First-principles data

beta-InSe
functional: PBEsol, with HSE06's band energies
weighted mobility of holes: 62 cm² V⁻¹ s⁻¹
in-plane hole mobility (ab plane of a tetragonal, trigonal or hexagonal crystal): 37 cm² V⁻¹ s⁻¹